r²SCAN+U gives Sc2Ti2O7 (Fd-3m) an elastic shear modulus of 108 GPa and a Young's modulus of 277 GPa.

DFT (r2SCAN) predicts that TmCoGe (Pnma) has an elastic shear modulus of 72 GPa and a Young's modulus of 175 GPa.

r²SCAN+rVV10 predicts that Ni2TiTe3 (P21/m) has an elastic shear modulus of 17 GPa and a Young's modulus of 45 GPa.

r²SCAN+U predicts that Li2CeMnO4 (I-4m2) has an elastic shear modulus of 49 GPa and a Young's modulus of 125 GPa.